formula  symmetry  theory  remark  mixing enthalpy with respect to I4/mcm AgIn2 and I4/mcm AgSn2 [meV/atom]
Ag2In3Sn  Fmm2  PBEsol  doubtful  -14.43